Sc₃AsTe₂ (space group C2/m) by HSE06 hybrid DFT → theoretical band gap 0.00 eV
C₂₆H₃₄Ag₂N₁₀O₆ (space group P1̄) by HSE06 hybrid DFT → theoretical band gap 4.01 eV
AlVMoO₇ (space group Pnma) by HSE06 hybrid DFT → theoretical band gap 3.86 eV
TiMnNi2Ir2Al2 (space group P-4m2) by r2SCAN meta-GGA → theoretical band gap 0.00 eV
Li₂CdCrCl₆ (space group P1) by HSE06 hybrid DFT → theoretical band gap 3.20 eV
KCaCeBr₆ (space group P3̄1c) by HSE06 hybrid DFT → theoretical band gap 4.83 eV
Na3In3TcO8 (space group R-3m) by HSE06 hybrid DFT → theoretical band gap 2.93 eV
TiCrCo (space group Amm2) by HSE06 hybrid DFT → theoretical band gap 0.00 eV
AuSO₄ (space group Pbca) by r2SCAN+rVV10 → theoretical band gap 2.15 eV
NaAg₅Cl₁₂ (space group P1̄) by r2SCAN+rVV10 → theoretical band gap 0.24 eV
Sr₃Ga₂ZrO₈ (space group P3̄m1) by HSE06 hybrid DFT → theoretical band gap 5.12 eV
KNaLiPS₄ (space group I4̄) by r2SCAN meta-GGA → theoretical band gap 3.07 eV
NiSeO₄·H₂O (space group C2/c) by GW (G₀W₀@r2SCAN) → theoretical band gap 5.67 eV
SrCrAtO6 (space group P312) by r2SCAN meta-GGA → theoretical band gap 0.38 eV
Mg₃₀NbVO₃₂ (space group P4/mmm) by HSE06 hybrid DFT → theoretical band gap 2.17 eV
RhPd5Pt6 (space group Immm) by r2SCAN meta-GGA → theoretical band gap 0.00 eV
Ba2MnInSe5 (space group Cmc21) by HSE06 hybrid DFT → theoretical band gap 0.00 eV
Rb₃Cu₂F₆ (space group I4/mmm) by HSE06 hybrid DFT → theoretical band gap 0.00 eV
P (space group Imma) by HSE06 hybrid DFT → theoretical band gap 0.00 eV; vs experimental value: P (black phosphorus): band gap 0.3 eV (multilayer)
KNaThCl₆ (space group P3̄1c) by HSE06 hybrid DFT → theoretical band gap 6.76 eV
ZnAl₂GeN₄ (space group I4̄2m) by HSE06 hybrid DFT → theoretical band gap 4.23 eV
Sr₆ZnOs₂O₁₂ (space group C2/m) by HSE06 hybrid DFT → theoretical band gap 2.71 eV
CsAg2Sc3Te6 (space group C2/m) by HSE06 hybrid DFT → theoretical band gap 0.94 eV
Y6MgIn (space group Pm-3) by r2SCAN meta-GGA → theoretical band gap 0.00 eV
MgMnPt₄Al₂ (space group R3̄m) by r2SCAN meta-GGA → theoretical band gap 0.00 eV
Y₃Ir₂Sn₄ (space group C2/m) by r2SCAN meta-GGA → theoretical band gap 0.00 eV
ScCuAu₄ (space group P4/mmm) by HSE06 hybrid DFT → theoretical band gap 0.00 eV
NaU₃O₈ (space group P6̄2m) by HSE06 hybrid DFT → theoretical band gap 3.24 eV
CePd₂Al₃ (space group P6/mmm) by r2SCAN meta-GGA → theoretical band gap 0.00 eV; vs experimental value: band gap 0 eV (a metal, no gap)
PdBr₂ (space group C2/c) by r2SCAN+rVV10 → theoretical band gap 0.76 eV
Ba3AuGa (space group Fmmm) by r2SCAN meta-GGA → theoretical band gap 0.00 eV
CaAs (space group P-62m) by GW (G₀W₀@HSE06) → theoretical band gap 0.89 eV